Computed values

formula & case & method & remark & result \\
\hline
amorphous indium-gallium oxide (1:5 In:Ga) & Ga atom (bonded to 5 O; 3.46 Å from the defect) at an O vacancy holding one H (charge +1; as H on metal; the missing O was bonded to 1 In and 2 Ga; nearest metals Ga at 1.7 Å, Ga at 1.8 Å, In at 2.6 Å, Ga at 3.3 Å and In at 3.7 Å) & HSE06 on r²SCAN geometries & such values missed their lab check; a learned potential made the glass & ⁷¹Ga quadrupole coupling constant (C_Q) -17.8 MHz \\
amorphous gallium-zinc oxide (5:1 Ga:Zn) & Ga atom (bonded to 4 O at 1.80 to 1.88 Å), defect-free, melt-quenched sample 6 & r2SCAN meta-GGA & such values missed their lab check; a learned potential made the glass & ⁷¹Ga quadrupole coupling constant (C_Q) -11.7 MHz; EFG tensor asymmetry 0.73 \\
amorphous Ga2O3 & Ga atom (bonded to 4 O; 3.71 Å from the defect) at an O vacancy holding one H (charge -1; as H on metal; the missing O was bonded to 3 Ga; nearest metals Ga at 1.7 Å, Ga at 1.9 Å, Ga at 2.1 Å, Ga at 3.1 Å and Ga at 3.3 Å) & r2SCAN meta-GGA & such values missed their lab check; a learned potential made the glass; metals trap two of the electrons; includes a lasting rearrangement of the glass & ⁷¹Ga quadrupole coupling constant (C_Q) -15.2 MHz; EFG tensor asymmetry 0.27 \\